| Crystal | Symmetry | Functional | Result | expt. |
|---|---|---|---|---|
| NaLaMgH6 | P3 | r2SCAN meta-GGA | calculated density 3.20 g cm⁻³; energy above the convex hull of competing phases 24 meV/atom; cohesion energy 2.75 eV per atom | - |
| Zn3Cs2SiP4 | C222 | LAK | calculated density 4.12 g cm⁻³; energy above the convex hull of competing phases 5 meV/atom | - |
| Ni2O(PO4) | I41/amd | r2SCAN meta-GGA | calculated density 4.61 g cm⁻³; energy above the convex hull of competing phases -5 meV/atom; cohesion energy 5.07 eV per atom; DOS at E_F 0.09 per eV per atom | - |
| Ti4CN3 | C2/m | r2SCAN meta-GGA | calculated density 5.29 g cm⁻³; energy above the convex hull of competing phases 3 meV/atom; cohesion energy 6.82 eV per atom; DOS at E_F 0.36 per eV per atom | - |
| AlCu4Ti | Cmmm | r2SCAN meta-GGA | calculated density 7.20 g cm⁻³; energy above the convex hull of competing phases 4 meV/atom; cohesion energy 4.20 eV per atom; DOS at E_F 0.31 per eV per atom | - |
| AlGaFe2 | Pmmm | r2SCAN meta-GGA | calculated density 6.67 g cm⁻³; energy above the convex hull of competing phases 57 meV/atom; cohesion energy 4.07 eV per atom; DOS at E_F 0.41 per eV per atom | - |
| rock-salt BaS | Fm-3m | r2SCAN+rVV10 | calculated density 4.31 g cm⁻³; energy above the convex hull of competing phases -327 meV/atom; cohesion energy 5.10 eV per atom | density 4.33 g/cm³ (cubic, theoretical density), cohesive energy 214.6 kcal/mol, or 4.653 eV per atom (rock salt) |
| AlIn3N4 | I-42m | r2SCAN meta-GGA | calculated density 6.29 g cm⁻³; energy above the convex hull of competing phases 36 meV/atom; cohesion energy 4.19 eV per atom | - |